Computed values

HSE03 predicts that the magnesium lanthanum iridium germanide MgLaIrGe2 [I-4m2, No. 119] has an average volume per atom of 19.6 Å^3/atom.

PBEsol predicts that NbWGe2Si2 [P4mm, No. 99] has an average volume per atom of 14.6 Å^3/atom.

r2SCAN predicts that sodium indate [I-42d, No. 122] has an average volume per atom of 15.4 Å^3/atom.

SevenNet-0 (machine-learned potential) predicts that the Cd-La-Y compound CdLa3Y2 [P4/mmm, No. 123] has an average volume per atom of 33.9 Å^3/atom.